DFT results

* amorphous InGaZnO4 with a low mass density of 5.24 g cm⁻³, In atom (bonded to 6 O; 3.82 Å from the defect) at an O vacancy (charge 0; the missing O was bonded to 2 In and 1 Zn; nearest metals In at 1.6 Å, In at 1.7 Å, Zn at 2.2 Å, Ga at 3.2 Å and Zn at 3.3 Å): HSE06 on r2SCAN geometries (remark: such values missed their lab check, which had only other elements; a learned potential made the glass) QCC C_Q for In-115 93 MHz